compound & system & functional & remark & Maxwellian-averaged ionization rate coefficient at an electron temperature of 2 eV [m³/s] & Maxwellian-averaged ionization rate coefficient at an electron temperature of 3 eV [m³/s] & Maxwellian-averaged ionization rate coefficient at an electron temperature of 5 eV [m³/s] & Maxwellian-averaged ionization rate coefficient at an electron temperature of 10 eV [m³/s] \\
\hline
gaseous Ga(O2CH)3 & name: tris(formato)gallium & binary-encounter-Bethe (BEB) theory on G0W0 levels//ωB97X-D3(BJ) & not checked against measurements & 1.5e-16 & 1.7e-15 & 1.4e-14 & 9.1e-14 \\
gaseous PtF & name: platinum monofluoride & binary-encounter-Bethe (BEB) theory on G0W0 levels//ωB97X-D3(BJ) & not checked against measurements & 3.1e-16 & 2.4e-15 & 1.4e-14 & 6.5e-14 \\
gaseous Hf(OMe)3(OSiMe3) & name: trimethoxo(trimethylsiloxo)hafnium & binary-encounter-Bethe (BEB) theory on Hartree-Fock orbitals with an ωB97M-V threshold & not checked against measurements & 4.9e-16 & 4.4e-15 & 3.2e-14 & 1.8e-13 \\
gaseous In(tBu)3 & name: tris(tert-butyl)indium & binary-encounter-Bethe (BEB) theory on G0W0 levels//ωB97X-D3(BJ) & not checked against measurements & 1.4e-15 & 9.7e-15 & 5.8e-14 & 2.9e-13 \\
gaseous RhF2 & name: rhodium difluoride & binary-encounter-Bethe (BEB) theory on G0W0 levels//ωB97X-D3(BJ) & not checked against measurements & 9.5e-17 & 9.7e-16 & 7.5e-15 & 4.4e-14 \\
gaseous Mo(NtBu)2Br2 & name: dibromobis(tert-butylimido)molybdenum & binary-encounter-Bethe (BEB) theory on G0W0 levels//ωB97X-D3(BJ) & not checked against measurements & 1.1e-15 & 9.1e-15 & 5.8e-14 & 3e-13 \\
gaseous P(OEt)2 & name: diethoxophosphorus & binary-encounter-Bethe (BEB) theory on G0W0 levels//ωB97X-D3(BJ) & not checked against measurements & 5.4e-16 & 3.7e-15 & 2.3e-14 & 1.2e-13 \\
gaseous La(iPr-fmd)3 & name: tris(N,N'-diisopropylformamidinato)lanthanum & binary-encounter-Bethe (BEB) theory on Hartree-Fock orbitals with an ωB97M-V threshold & not checked against measurements & 2.6e-15 & 1.6e-14 & 9.2e-14 & 4.7e-13 \\
gaseous NiH & name: nickel monohydride & binary-encounter-Bethe (BEB) theory on G0W0 levels//ωB97X-D3(BJ) & not checked against measurements & 2.5e-16 & 1.6e-15 & 8.1e-15 & 3.5e-14 \\
gaseous HfEtCl2 & name: dichloro(ethyl)hafnium & binary-encounter-Bethe (BEB) theory on G0W0 levels//ωB97X-D3(BJ) & not checked against measurements & 6.9e-16 & 4.8e-15 & 2.8e-14 & 1.4e-13 \\
gaseous GaMe2(NiPr2) & name: (diisopropylamido)dimethylgallium & binary-encounter-Bethe (BEB) theory on G0W0 levels//ωB97X-D3(BJ) & not checked against measurements & 8.3e-16 & 6.3e-15 & 4e-14 & 2.1e-13 \\
gaseous SiH(OMe)2 & name: hydridodimethoxosilicon & binary-encounter-Bethe (BEB) theory on G0W0 levels//ωB97X-D3(BJ) & not checked against measurements & 3.8e-16 & 2.7e-15 & 1.6e-14 & 8.6e-14 \\
gaseous SiMe3(dmp) & name: (3-dimethylaminopropyl)trimethylsilane & binary-encounter-Bethe (BEB) theory on G0W0 levels//ωB97X-D3(BJ) & not checked against measurements & 7.3e-16 & 6e-15 & 4e-14 & 2.1e-13 \\
gaseous NiClBr & name: bromochloronickel & binary-encounter-Bethe (BEB) theory on G0W0 levels//ωB97X-D3(BJ) & not checked against measurements & 2.1e-16 & 2e-15 & 1.4e-14 & 7.1e-14 \\
gaseous IrMeF2 & name: difluoro(methyl)iridium & binary-encounter-Bethe (BEB) theory on G0W0 levels//ωB97X-D3(BJ) & not checked against measurements & 2.4e-16 & 2e-15 & 1.3e-14 & 7.3e-14 \\
gaseous PH(OMe) & name: hydrido(methoxo)phosphorus & binary-encounter-Bethe (BEB) theory on G0W0 levels//ωB97X-D3(BJ) & not checked against measurements & 3.2e-16 & 2.2e-15 & 1.3e-14 & 6.2e-14 \\